Computed values

1. Ba2BrCIN2 (space group Cm, monoclinic), at 3 GPa: HSE06+BSE binding energy of the first direct exciton 1.145 eV, EX (lowest bright state) 4.421 eV, index of refraction n at a wavelength of 589 nm accounting for electron-hole attraction 2.105
2. CsLuScF7 (space group Amm2): HSE06+BSE (remark: doubtful) binding energy of the first direct exciton 2.854 eV, EX (lowest bright state) 5.946 eV, index of refraction n at a wavelength of 589 nm accounting for electron-hole attraction 1.606
3. CNRb (space group Pmmn, orthorhombic), on the lattice of KCN: HSE06+BSE binding energy of the first direct exciton 3.008 eV, EX (lowest bright state) 3.945 eV, index of refraction n at a wavelength of 589 nm accounting for electron-hole attraction 1.588
4. AgF6GeTl (space group P312, trigonal), -1.5% biaxial strain in the (0001) plane: HSE06+BSE binding energy of the first direct exciton 2.331 eV, index of refraction n at a wavelength of 589 nm accounting for electron-hole attraction 1.656
5. KNbO3 (space group R-3, rhombohedral): HSE06+BSE binding energy of the first direct exciton 1.336 eV, EX (lowest bright state) 4.503 eV, index of refraction n at a wavelength of 589 nm accounting for electron-hole attraction 2.067 [measured: KNbO3 (Amm2): refractive index 2.23]
6. GaAlB2N4 (space group R3m), -1% biaxial strain in the (0001) plane: HSE06+BSE binding energy of the first direct exciton 0.448 eV, EX (lowest bright state) 4.330 eV, index of refraction n at a wavelength of 589 nm accounting for electron-hole attraction 2.221
7. SiO2 (space group P6322), +2.4% uniaxial strain along [0001], other dimensions held: HSE06+BSE binding energy of the first direct exciton 1.354 eV, index of refraction n at a wavelength of 589 nm accounting for electron-hole attraction 1.504 [measured: unstrained SiO2 (amorphous): refractive index 1.46 (glass); unstrained SiO2 (α-quartz, P3121): exciton binding energy 0.6 eV (single crystal, approximate, absorption edge minus first exciton peak)]
8. Cl6HfLi2 (space group R-3, rhombohedral): HSE06+BSE binding energy of the first direct exciton 1.786 eV, EX (lowest bright state) 4.117 eV, index of refraction n at a wavelength of 589 nm accounting for electron-hole attraction 1.962
9. Mg4TeO7 (space group R3): HSE06+BSE binding energy of the first direct exciton 1.480 eV, EX (lowest bright state) 2.187 eV
10. GeO8Ti3 (space group P-4m2, tetragonal): G0W0+BSE binding energy of the first direct exciton 1.431 eV, EX (lowest bright state) 4.820 eV, index of refraction n at a wavelength of 589 nm accounting for electron-hole attraction 1.731
11. CsZnBiF6 (space group P312), -1.5% biaxial strain in the (10-10) plane: G0W0+BSE binding energy of the first direct exciton 1.803 eV, EX (lowest bright state) 6.302 eV, index of refraction n at a wavelength of 589 nm accounting for electron-hole attraction 1.535
12. cubic double perovskite AlO6Sr2Ta: HSE06+BSE binding energy of the first direct exciton 0.732 eV, index of refraction n at a wavelength of 589 nm accounting for electron-hole attraction 2.124
13. ilmenite-type NaNbO3 (space group R-3), +2% biaxial strain in the (0001) plane, other dimensions held: HSE06+BSE binding energy of the first direct exciton 1.287 eV, EX (lowest bright state) 4.379 eV, index of refraction n at a wavelength of 589 nm accounting for electron-hole attraction 2.118
14. ClH2HgN (space group Pmma, orthorhombic), +1% uniaxial strain along [010]: G0W0+BSE binding energy of the first direct exciton 0.572 eV, index of refraction n at a wavelength of 589 nm accounting for electron-hole attraction 1.926
15. BN4PSi (space group R3, rhombohedral): HSE06+BSE binding energy of the first direct exciton 0.853 eV, EX (lowest bright state) 5.234 eV, index of refraction n at a wavelength of 589 nm accounting for electron-hole attraction 2.024
16. SrSeO4 (space group I41/a), -1.5% biaxial strain in the (001) plane: HSE06+BSE binding energy of the first direct exciton 1.714 eV, index of refraction n at a wavelength of 589 nm accounting for electron-hole attraction 1.815